Computed values

Sc4MnY7N12 in Cm was studied in r2SCANh, where its mass per unit volume equals 5.38 g/cm³ and its energy above the convex hull of competing phases equals 93 meV/atom. Within r2SCAN+rVV10, Ta4Se9 in R3m is found to have a mass per unit volume of 7.03 g/cm³, an energy above the convex hull of competing phases of 129 meV/atom, an atomization energy per atom of 5.19 eV per atom and a density of states at the Fermi energy of 0.60 per eV per atom. GaRh2W7 in P4/mmm was studied in r2SCAN meta-GGA, where its mass per unit volume equals 16.94 g/cm³, its energy above the convex hull of competing phases equals 122 meV/atom, its atomization energy per atom equals 7.01 eV per atom and its density of states at the Fermi energy equals 0.53 per eV per atom. orthorhombic SnMgN2 was studied in r2SCAN meta-GGA, where its mass per unit volume equals 5.10 g/cm³, its energy above the convex hull of competing phases equals -111 meV/atom and its atomization energy per atom equals 4.14 eV per atom. Re2V4Ti4O25 in P-1 was studied in r2SCAN+rVV10, where its mass per unit volume equals 3.65 g/cm³, its energy above the convex hull of competing phases equals 58 meV/atom and its atomization energy per atom equals 6.14 eV per atom. Within r2SCAN meta-GGA, NiSmSi2 in Cmcm is found to have a mass per unit volume of 6.59 g/cm³, an energy above the convex hull of competing phases of -32 meV/atom and a density of states at the Fermi energy of 0.38 per eV per atom. Within HSE06 hybrid DFT, Zn3NiMg2 in R-3m is found to have a mass per unit volume of 5.46 g/cm³ and an energy above the convex hull of competing phases of -46 meV/atom. Ni5Nb3O12 in R3 was studied in r2SCAN meta-GGA, where its mass per unit volume equals 6.00 g/cm³, its energy above the convex hull of competing phases equals 86 meV/atom, its atomization energy per atom equals 5.82 eV per atom and its density of states at the Fermi energy equals 0.23 per eV per atom. Na2PdTiO4 in I4/mmm was studied in r2SCAN+U, where its mass per unit volume equals 4.60 g/cm³ and its density of states at the Fermi energy equals 0.346 per eV per atom. Within r2SCAN meta-GGA, TlLaO2 in R-3m is found to have a mass per unit volume of 8.08 g/cm³, an energy above the convex hull of competing phases of 112 meV/atom and an atomization energy per atom of 5.36 eV per atom. Within r2SCAN meta-GGA, WNb35N18 in Cm is found to have a mass per unit volume of 8.44 g/cm³, an energy above the convex hull of competing phases of 17 meV/atom, an atomization energy per atom of 6.94 eV per atom and a density of states at the Fermi energy of 0.38 per eV per atom. ScZn2AgO4 in P-3m1 was studied in r2SCAN meta-GGA, where its mass per unit volume equals 5.64 g/cm³, its energy above the convex hull of competing phases equals 3 meV/atom and its atomization energy per atom equals 4.71 eV per atom. La13Cs11N2Se18S5 in Pm was studied in r2SCAN meta-GGA, where its mass per unit volume equals 4.83 g/cm³, its energy above the convex hull of competing phases equals 42 meV/atom and its atomization energy per atom equals 4.65 eV per atom. Within r2SCAN meta-GGA, Sr2ZnHfO5 in Ima2 is found to have a mass per unit volume of 6.34 g/cm³, an energy above the convex hull of competing phases of 37 meV/atom and an atomization energy per atom of 5.87 eV per atom. W35C37 in Amm2 was studied in r2SCAN meta-GGA, where its mass per unit volume equals 15.21 g/cm³, its energy above the convex hull of competing phases equals 107 meV/atom, its atomization energy per atom equals 7.85 eV per atom and its density of states at the Fermi energy equals 0.10 per eV per atom. Within r2SCAN meta-GGA, full-Heusler SnPt2Sc is found to have a mass per unit volume of 12.98 g/cm³, an energy above the convex hull of competing phases of 97 meV/atom, an atomization energy per atom of 5.59 eV per atom and a density of states at the Fermi energy of 0.47 per eV per atom. ZnGeWO6 in P312 was studied in r2SCAN meta-GGA, where its mass per unit volume equals 7.21 g/cm³, its energy above the convex hull of competing phases equals 136 meV/atom and its atomization energy per atom equals 5.27 eV per atom. Within r2SCAN meta-GGA, Bi4Co4Mn2Nb in P4/mmm is found to have a mass per unit volume of 9.49 g/cm³, an energy above the convex hull of competing phases of 251 meV/atom, an atomization energy per atom of 3.59 eV per atom and a density of states at the Fermi energy of 0.26 per eV per atom. Within r2SCAN meta-GGA, CoLuGeO5 in Pbam is found to have a mass per unit volume of 7.80 g/cm³, an energy above the convex hull of competing phases of 13 meV/atom and an atomization energy per atom of 5.74 eV per atom. Within r2SCAN meta-GGA, Ta2Sn3Zn2O13 in P2_1/c is found to have a mass per unit volume of 7.54 g/cm³, an energy above the convex hull of competing phases of 24 meV/atom and an atomization energy per atom of 5.52 eV per atom. Zr3O3N2 in C2 was studied in r2SCAN meta-GGA, where its mass per unit volume equals 5.03 g/cm³, its energy above the convex hull of competing phases equals 61 meV/atom and its atomization energy per atom equals 7.25 eV per atom. Al9Ni2Ba in P6/mmm was studied in r2SCAN meta-GGA, where its mass per unit volume equals 3.86 g/cm³, its energy above the convex hull of competing phases equals -10 meV/atom, its atomization energy per atom equals 4.04 eV per atom and its density of states at the Fermi energy equals 0.32 per eV per atom. In experiments on Al9Ni2Ba (P6/mmm), the density is 3.8 g/cm³ (single crystal, measured density). Within r2SCAN+rVV10, Ag2MgSn2Cl8 in C2 is found to have a mass per unit volume of 4.07 g/cm³, an energy above the convex hull of competing phases of 21 meV/atom and an atomization energy per atom of 3.23 eV per atom. Within r2SCAN meta-GGA, Ti3PtSr4O12 in P4/mnc is found to have a mass per unit volume of 6.10 g/cm³, an energy above the convex hull of competing phases of -5 meV/atom and an atomization energy per atom of 6.06 eV per atom. Within r2SCAN+rVV10, SnPtS4 in P-3m1 is found to have a mass per unit volume of 5.84 g/cm³, an energy above the convex hull of competing phases of 33 meV/atom and an atomization energy per atom of 4.09 eV per atom. Pt3Ni13Sc6Si7 in R3m was studied in r2SCAN meta-GGA, where its mass per unit volume equals 7.83 g/cm³, its energy above the convex hull of competing phases equals 33 meV/atom, its atomization energy per atom equals 5.45 eV per atom and its density of states at the Fermi energy equals 0.63 per eV per atom. Within GGA-PBEsol, Ga2Ge2O7 in C2/m is found to have a mass per unit volume of 5.27 g/cm³ and an energy above the convex hull of competing phases of 85 meV/atom. Sc4SbAs3 in Pm-3m was studied in r2SCAN+rVV10, where its mass per unit volume equals 5.06 g/cm³, its energy above the convex hull of competing phases equals 54 meV/atom, its atomization energy per atom equals 5.04 eV per atom and its density of states at the Fermi energy equals 0.12 per eV per atom. Within r2SCAN meta-GGA, SnZr2O5 in P2_1 is found to have a mass per unit volume of 5.93 g/cm³, an energy above the convex hull of competing phases of 83 meV/atom and an atomization energy per atom of 6.68 eV per atom. orthorhombic Ba2SiO4 was studied in r2SCAN meta-GGA, where its mass per unit volume equals 5.44 g/cm³, its energy above the convex hull of competing phases equals -76 meV/atom and its atomization energy per atom equals 6.14 eV per atom. In the lab, it shows a density of 5.4 g/cm³. BeZnMg2Te4 in Pc was studied in r2SCAN+rVV10, where its mass per unit volume equals 4.52 g/cm³, its energy above the convex hull of competing phases equals 27 meV/atom and its atomization energy per atom equals 3.12 eV per atom. Hf4Ti2Ta6Re3Au4 in Cmmm was studied in GGA-PBEsol, where its mass per unit volume equals 16.19 g/cm³, its energy above the convex hull of competing phases equals 86 meV/atom and its density of states at the Fermi energy equals 0.43 per eV per atom.